GGA-PBEsol predicts that PbSi4 in Imm2 (on the lattice of SnSi4) has a bulk modulus of 81 GPa.
GGA-PBEsol gives Sn4C3O in Cmmm a bulk modulus of 144 GPa.